Calculated properties

[r2SCAN meta-GGA] NaNb₄O₅F [P4/mmm], (001) in-plane biaxial strain of +1%: unit-cell parameter a = 4.195 Å, cell length c = 8.193 Å, crystallographic density D_x = 5.685 g/cm^3, mean nearest-neighbor separation = 2.175 Å, shortest F–X distance (X in the first shell) = 2.129 Å, longest F bond length in the first coordination shell = 2.129 Å
[DFT-LDA] MgPbO₂ [P4mm], same cell size and shape as MgSnO₂: harmonic mean of the directional hole effective masses = 1.013 m_0
[r2SCAN meta-GGA] Hf₂Zr₂C₃N [R3̄m], (0001) in-plane biaxial strain of +1%: cell volume per atom = 13 Å³ per atom
[GLLB-SC] Ga₈PAs₆Sb [Pmm2]: harmonic mean of the directional hole effective masses = 0.111 m_0
[r2SCAN meta-GGA] Cd₄ZnS₃Se₂ [R3m], (0001) in-plane biaxial strain of +1.6%: ε_⊥ (normal to the (0001) plane) = -1.303 %
[PET-OMat-S+D3(BJ) (machine-learned potential)] ZrSnS₄ [P3̄m1]: cell volume per atom = 22 Å³ per atom
[PBE+D3(BJ)] Bi₂Sb₂S₃Se₃ [R3m], pressurized to 4 GPa: cell volume per atom = 24 Å³ per atom
[EAM (force field)] Ti3Mo3Cu7 [R3m]: cell volume per atom = 14 Å³ per atom
[DFT (PBE)] Ga₄P₃As [Amm2], pressurized to 1.5 GPa (remark: doubtful): static ε_r = 13
[DFT-LDA] W₂ZrTiN₄ [Pmm2] (remark: doubtful: it includes the strain energy of another functional's geometry): formation energy per atom = -1.2 eV per atom
[LAK] zincblende CdO, +1.5% biaxial (001) strain at constant perpendicular cell length (remark: doubtful: the differences between the cells may be largely numerical noise or rounding): strain energy E_s = 7.180 meV per atom
[DFT-LDA] NaBaZrBiO₆ [F4̄3m]: formation energy per atom = -2.5 eV per atom